Calculated properties

amorphous organosilicate dielectric (SiCOH) containing one -CH3 group per silicon atom (simulated as Si₂₂C₂₂O₃₃H₆₆), one Xe atom, guest stationary in the most stable position of one cell, its centre 1.97 Å from the nearest atom of the empty glass, nearest guest–host pair Xe–H at 3.03 Å by r2SCAN+rVV10 (remark: the glass is a bond-switching model) → Bader atomic charge Q(Xe) 0.03 e, largest single-atom displacement of the glass network 2.29 angstrom, deformation energy of the glass 0.09 eV
gaseous Rh(OMe)2, name: dimethoxorhodium by r2SCAN-D4//ωB97X-D3(BJ) → electronic energy of the quartet relative to the doublet 0.28 eV